DFT results

hexagonal MoPb2 (P6422) (uniaxial strain ∥ [1-100]: -2.25%) was studied in LDA, where its strain-induced change in total energy equals 4.257 meV per atom and its σ (uniaxial, tension positive) equals -3.051 GPa.